Computed values

| crystal | space group | case | method | result |
|---|---|---|---|---|
| Ni8N | Fm-3m | (111) surface, 4.1 Å film | PBEsol+DMFT | largest long-lived d-shell local moment in the paramagnetic state 0.655 μ_B; largest instantaneous d-electron local moment 1.059 μ_B; mass enhancement factor 2.780 |
| CrPt₄ | I4/m | - | PBEsol+DMFT | largest long-lived d-shell local moment in the paramagnetic state 3.429 μ_B; largest instantaneous d-electron local moment 3.701 μ_B |
| B2 CoTi | - | - | PBEsol+DMFT | largest long-lived d-shell local moment in the paramagnetic state 0.493 μ_B; largest instantaneous d-electron local moment 1.626 μ_B |
| Ni4Al | I4/m | - | PBEsol+DMFT | largest long-lived d-shell local moment in the paramagnetic state 0.152 μ_B; largest instantaneous d-electron local moment 1.002 μ_B; mass enhancement factor 1.683 |
| BaCrO₇P₂ | P-1 | - | PBEsol+DMFT | largest long-lived d-shell local moment in the paramagnetic state 3.924 μ_B; largest instantaneous d-electron local moment 3.968 μ_B |
| Fe₅Ni₇Pt₄ | Pmmm | - | PBEsol+DMFT | largest long-lived d-shell local moment in the paramagnetic state 2.716 μ_B; largest instantaneous d-electron local moment 2.893 μ_B |
| MoS₈Ta₂V | Pmm2 | - | PBEsol+DMFT | largest long-lived d-shell local moment in the paramagnetic state 0.906 μ_B; largest instantaneous d-electron local moment 1.961 μ_B |
| AgCa₂NRh | P4/mmm | - | PBEsol+DMFT | largest long-lived d-shell local moment in the paramagnetic state 0.050 μ_B; largest instantaneous d-electron local moment 1.154 μ_B |
| wurtz-stannite Ag₂CdS₄Si | - | Co dopant on a Cd site, substituted fraction x = 1/4 | PBEsol+DMFT | largest long-lived d-shell local moment in the paramagnetic state 2.842 μ_B; largest instantaneous d-electron local moment 2.878 μ_B |
| HfTa4Nb2C7 | C2/m | neutral Ta vacancy (site 2 of 2), 28-atom cell | PBEsol+DMFT | largest long-lived d-shell local moment in the paramagnetic state 0.073 μ_B; largest instantaneous d-electron local moment 1.651 μ_B |
| NiSb2 | Pa-3 | neutral Sb vacancy, 24-atom cell | PBEsol+DMFT | largest long-lived d-shell local moment in the paramagnetic state 0.045 μ_B; largest instantaneous d-electron local moment 0.986 μ_B |
| InNa₂O₄Rh | P2/m | Ca dopant on a Na site (site 1 of 2), substituted fraction x = 1/8 | PBEsol+DMFT | largest long-lived d-shell local moment in the paramagnetic state 0.893 μ_B; largest instantaneous d-electron local moment 1.176 μ_B |